First-principles data

compound & symmetry & case & method & remark & result \\
\hline
trigonal HfTaS₂Te₂ & P3m1 & - & r2SCAN+D3(BJ) & - & lattice constant a 3.652 angstrom; cell length c 12.78 angstrom \\
monoclinic MoNiB₂ & P2₁/m & - & PBEsol & - & mean atomic volume 9.1 Å³/atom \\
Cs2KNiF6 & Fm-3m & Sr substituting for Cs, 1 in 8 & HSEsol & - & average DOS within approximately ±0.4 eV of the Fermi level 0.070 states/eV per atom; spin polarisation in the vicinity of the Fermi level -100 %; total spin magnetic moment of the cell 7 μ_B; largest single-site spin moment (m_max) 2.077 μ_B \\
tetragonal Ta₃Ge₂ & P4/mbm & neutral missing Ge atom, calculated in a cell of 30 atoms & r2SCAN & - & average DOS within approximately ±0.4 eV of the Fermi level 0.426 states/eV per atom \\
cubic MgLaRh₄ & F4̄3m & neutral Rh-on-La antisite, 24-atom cell, μ_i = μ_i(pure element) & MS-PBEl & doubtful: it includes the strain energy of another functional's geometry & E_f 2.80 eV \\
hexagonal CePdP(112̄0) surface & P6₃/mmc & 4.1 Å thick layer & PET-OMat-S (machine-learned potential) & - & surface energy γ 0.99 J m⁻² \\
orthorhombic Ag₄Al₃(100) surface & Immm & 7.6 Å thick layer & HSE06 & - & vacuum work function 4.21 eV \\
orthorhombic ordered Zr₀.₅Ti₁.₅Ge & Fmm2 & - & AM05 & doubtful: it includes the strain energy of another functional's geometry & mixing enthalpy with respect to I4/mcm Zr₂Ge and I4/mcm Ti₂Ge 29.57 meV/atom \\
MnPt4Co2Ni2 & Immm & - & SevenNet-0 (machine-learned potential) & - & mean atomic volume 13.4 Å³/atom \\
orthorhombic Au₂GaSn₂ & Cmc2₁ & - & r2SCAN+rVV10 & - & average DOS within approximately ±0.2 eV of the Fermi level 0.243 states/eV per atom \\
monoclinic Y₃RhPd₂In₂Sn & Cm & neutral Sn-on-In antisite, 27-atom cell, μ_i = μ_i(pure element) & r2SCAN & - & E_f -0.41 eV \\
tetragonal In₄SbSe₃(100) surface & I4/mmm & 5.9 Å thick layer & r2SCAN+D3(BJ) & doubtful & vacuum work function 4.37 eV \\
Zr₆Ga₂Al & - & (101̄0) slab, thickness t ≈ 13 Å (ordered-cell indices), In substitution at the outermost Ga sites & r2SCAN & - & vacuum work function 3.94 eV \\
K3HfTa2O9 & P-3m1 & W substituting for Ta, 1 in 6 & SCAN+rVV10 & doubtful: it includes the strain energy of another functional's geometry & substitutional energy 0.62 eV \\
tetragonal Ba₂VO₄(001) surface & I4/mmm & 13.3 Å thick layer & LDA & - & total magnetic moment per atom 0.10 μB per atom \\
TiCoPtGa & I-4m2 & - & HSE06 & - & calculated E_g 0.00 eV \\
tetragonal La₃ScZn₄(110) surface & P4/mmm & 9.8 Å thick layer & PET-MAD-S 1.6 (machine-learned potential) & - & surface energy γ 0.88 J m⁻² \\
rhombohedral MoPd₄ & R3̄m & - & MACE-MPA-0 (machine-learned potential) & - & mean atomic volume 15.4 Å³/atom \\
hexagonal MoRu₅ & P6̄m2 & Ni at the Ru position (site 4 of 6), 3.33% Ni-doped & PBEsol & - & average DOS within approximately ±0.4 eV of the Fermi level 0.907 states/eV per atom \\
orthorhombic Pd₃Ag₄(100) surface & Immm & 7.0 Å thick layer & vdW-DF3-opt1 & - & average DOS within approximately ±0.2 eV of the Fermi level 0.477 states/eV per atom \\
Ti3V2N4 & C2/m & - & PET-OMat-S (machine-learned potential) & without LO-TO splitting & highest Γ-point phonon frequency 660 cm⁻¹ \\
monoclinic GeSiN₂O & Pc & P at the N position (site 1 of 4), substitution level 1/16 & r2SCAN & doubtful: the cell isn't fully relaxed & substitutional energy 3.75 eV \\
orthorhombic In₂AlAs₃(010) surface & Imm2 & 18.9 Å thick layer & LAK & doubtful: it includes the strain energy of another functional's geometry & surface energy γ 0.61 J m⁻² \\
Ti3FeCoZn & I4/mmm & - & PBEsol+DMFT & - & calculated E_g 0.00 eV \\
rhombohedral ordered MgS₀.₅Te₀.₅ & R3m & neutral Cu at an interstitial site, 64-atom cell, μ_i = μ_i(pure element) & SCAN & doubtful: it includes the strain energy of another functional's geometry & E_f 2.34 eV \\
trigonal niobium(II) sulfide (NbS) & P3m1 & Lu at the Nb position, substitution level 1/18 & PBEsol & - & average DOS within approximately ±0.4 eV of the Fermi level 0.569 states/eV per atom \\
triclinic P₂S₇ & P1̄ & neutral missing S atom (site 1 of 7), P-rich case, periodic cell with 36 atoms & PET-OMat-S+D3(BJ) (machine-learned potential) & - & E_f 1.31 eV \\
cubic YMnCo₄ & F4̄3m & Re at the Mn position, substitution level 1/4 & rev-vdW-DF2 & - & average DOS within approximately ±0.4 eV of the Fermi level 1.258 states/eV per atom; spin polarisation in the vicinity of the Fermi level -47.77 %; largest single-site spin moment (m_max) 3.582 μ_B \\
orthorhombic Nb₄Mn₃Fe & Pmmm & neutral missing Nb atom (next to 8 Mn), 32-atom cell, μ_i = μ_i(pure element) & MACE-MPA-0 (machine-learned potential) & - & E_f 3.13 eV \\
hexagonal Zr₃Nb₂MoN₆ & P6̄m2 & neutral missing N atom (site 2 of 3), 48-atom cell, μ_i = μ_i(pure element) & HSE06 & doubtful: it includes the strain energy of another functional's geometry & E_f 3.10 eV \\
tetragonal Zr₂PtSi₂(100) surface & P4/mbm & 6.3 Å thick layer & v2-sregTM & - & ionization potential 3.87 eV \\
monoclinic Au₂CuSn₄ & C2/m & - & PBEsol & - & average DOS within approximately ±0.2 eV of the Fermi level 0.332 states/eV per atom \\